DFT results

- gas-phase Ti(SH)2⁺ production via e⁻ + Ti(SH)3 → Ti(SH)2⁺ + SH + 2e⁻: CCSD(T)//ωB97X-D3(BJ) (remark: not checked against measurements) thermochemical threshold Eth(0 K) 10.99 eV
- a-Al2O3 with an OH site density of 7.2 sites/nm², reaction Mo(CO)6 → Mo(CO)5* + CO at a full inhibitor layer of methanethiol (bound by MeSH + OH* → CH3S* + H2O; 4.5 per nm²), less one molecule per cell,, 1.11 nm² surface unit cell, gas-phase pressure of 10 Pa: transition-state theory on ωB97M-V//r2SCAN+rVV10 (remark: not checked against measurements; from a constrained structure, not a true saddle; one patch of a glass that a learned potential made; the slab has a lower form; with estimated vibrations) log10 of the site-normalized net reaction rate in s⁻¹ at 150 °C, with competing channels neglected -19.9, log10 of the site-normalized net reaction rate in s⁻¹ at 250 °C, with competing channels neglected -16.1, log10 of the site-normalized net reaction rate in s⁻¹ at 350 °C, with competing channels neglected -13.6